DFT results

Task: estimate the r2SCAN meta-GGA result for Hf<sub>3</sub>Ti<sub>2</sub>TaN<sub>6</sub> (No. 187).
Answer: superconducting gap variation over the Fermi surface (r2SCAN) 57 %, r2SCAN superconducting coherence length in the clean limit 21 nm, λ<sub>L</sub> (clean limit) 74 nm, r2SCAN-calculated λ × mean-squared phonon energy 1150 meV² and r2SCAN logarithmically averaged phonon energy ħω_log 27.3 meV

Task: estimate the r²SCAN+U result for TiVO4 (Cm).
Answer: ρ 3.99 g/cm3